Simulation summary

HSE06 gives tin chromium telluride (Sn2CrTe6) [C2/m, #12] a magnetic moment per atom of 0.27 μ_B/atom.

PET-OMAD-S+D3(BJ) (machine-learned potential) gives Ba2PbWO6 [C2/m] a mean atomic volume of 15.5 A^3/atom.

PET-OMat-S (machine-learned potential) gives iridium aluminum fluoride (IrAlF6) [R-3, #148] an isotropic shear modulus μ (Hill approximation) of 37.83 GPa, an E_VRH of 86.74 GPa, an elastic stiffness c11 of 83.99 GPa, an elastic stiffness c12 of -9.50 GPa, an elastic stiffness c13 of 37.69 GPa and an elastic stiffness c33 of 101.0 GPa.

HLE17 gives NdPd2Sn2 [I4/mmm] (-3% uniaxial strain along [100], other dimensions held) (remark: doubtful) a DOS within ~0.2 eV of EF of 0.765 states/eV per atom and a spin polarization around the Fermi energy of 16.04 %.